First-principles data

Ta2W2CN3 [P3m1]; MACE-MPA-0 (machine-learned potential) (remark: without LO-TO splitting); highest phonon wavenumber at q = 0 (without LO–TO splitting): 504 cm-1
CoNiGeSi [Pmc21]; MACE-MPA-0 (machine-learned potential) (remark: without LO-TO splitting); highest phonon wavenumber at q = 0 (without LO–TO splitting): 344 cm-1
Fe3Co2Ni [Cmmm]; MACE-MPA-0 (machine-learned potential) (remark: doubtful: it relaxed to a cell whose proportions differ from the given one's by over 8%; without LO-TO splitting); highest phonon wavenumber at q = 0 (without LO–TO splitting): 249 cm-1
SnSi2Ge3 [P3m1]; MACE-MPA-0 (machine-learned potential) (remark: without LO-TO splitting); highest phonon wavenumber at q = 0 (without LO–TO splitting): 315 cm-1
NaAgCo2O4 [C2/m]; GGA-PBEsol (remark: without LO-TO splitting); highest phonon wavenumber at q = 0 (without LO–TO splitting): 543 cm-1
InGaNAs [P3m1]; PET-MAD-S 1.6 (machine-learned potential) (remark: without LO-TO splitting); highest phonon wavenumber at q = 0 (without LO–TO splitting): 504 cm-1
Mn3S2Se [Immm]; PET-OMat-S (machine-learned potential) (remark: without LO-TO splitting); highest phonon wavenumber at q = 0 (without LO–TO splitting): 255 cm-1
CoNiB2 [C2/m]; MACE-MPA-0 (machine-learned potential) (remark: without LO-TO splitting); highest phonon wavenumber at q = 0 (without LO–TO splitting): 701 cm-1